rev-vdW-DF2 run on dissociation of adsorbed MoOBr2 into adsorbed MoOBr and Br on Mo/Si-terminated tetragonal MoSi2(110) finished: dTS(Mo-Br), breaking bond = 4.72 Å, abs(ν_imag) at the TS, rigid slab = 48 1/cm, transition-state net Bader charge of the adsorbate = -1.25 e, ZPVE correction to the forward barrier height = -0.02 eV